Q: What does HISS+SOC give for the (001) surface of SrSnF6 (Fm-3m) (8.7 Å film)?
A: The ionization energy is 11.82 eV.

Q: What does MACE-MPA-0 (machine-learned potential) give for neutral arsenic on the rhodium site (12-fold site) in SrRh₆As₄ (P6̄m2) (33 atoms per supercell, pure elements as reference)?
A: The formation energy is 2.24 eV.

Q: What does TM give for a sheet of Sn₅Ge₃O₈ (Pmm2) (2 monolayers) (remark: doubtful)?
A: The ionization energy is 4.46 eV.

Task: estimate the AM05 result for a (110)-oriented Y₃ScAl₄ surface (P4/mmm) (film 9.9 angstroms in thickness).
Answer: density of states within about 0.2 eV of the Fermi energy 0.613 states/eV per atom

Q: What does DFT (PBEsol) give for gallium on the indium site in Sr₂Pt₄Zn₃In (P4̄m2) (1/4 substitution)?
A: The substitutional energy is -0.49 eV.

Q: What does DFT (PBEsol) give for Ga₄Al₂P₃As₃ (Pm)?
A: The computed maximum bandgap in the neighbourhood of the Fermi energy is 1.126 eV and the computed gap between the highest occupied and lowest unoccupied levels is 1.126 eV.

Q: What does DFT-LDA give for TaIrNiZn (I4̄m2) (remark: doubtful: it includes the strain energy of another functional's geometry)?
A: The formation energy from the elements is -0.42 eV/atom.

Q: What does HSE06 hybrid DFT give for a (001)-oriented Pd₈Cu₃ surface (C2/m) (film 9.4 angstroms in thickness)?
A: The work function φ is 4.65 eV.

Q: What does PET-OMat-S (machine-learned potential) give for TaAlCoCu₃ (R3m) (remark: doubtful: the cell and its end members may not have kept one structure)?
A: The ΔE_mix vs. F4̄3m TaAlCo₄ and F4̄3m TaAlCu₄ is -12.37 meV atom⁻¹.

Task: estimate the r2SCAN meta-GGA result for palladium on the copper site in Ti₃WCu₂ (P4/mmm) (25% Pd doping).
Answer: a 3.149 angstrom, length of lattice vector c 9.160 angstrom, average bond length at the dopant site (14 nearest neighbors) 2.893 angstrom and change in average atomic volume 1.621 %

Q: What does SCAN+rVV10 give for K₂TlPO₄ (Imm2)?
A: The computed band gap Eg is 3.99 eV.

Task: estimate the HSE06 hybrid DFT result for neutral aluminum on the gallium site (next to 4 As) in Ga₂Al₃As₃Sb₂ (Imm2) (30 atoms per supercell, pure elements as reference) (remark: doubtful: it includes the strain energy of another functional's geometry).
Answer: formation energy -0.32 eV